Computed values

Compound & System & Theory & Ga-F distance (bond that the reaction breaks) [Å] & Ga-F Mayer bond order (bond that the reaction breaks) & Ge-H distance (bond that the reaction breaks) [Å] & Ge-H Mayer bond order (bond that the reaction breaks) & Ga-H distance (bond that the reaction forms) [Å] & Ga-H Mayer bond order (bond that the reaction forms) \\
\hline
prereaction complex for the ligand exchange GaF3(g) + GeH4(g) → GaHF2(g) + GeH3F(g) & singlet state & ωB97X-D3(BJ) & 1.75 & 0.96 & 1.59 & 0.73 & 1.89 & 0.22 \\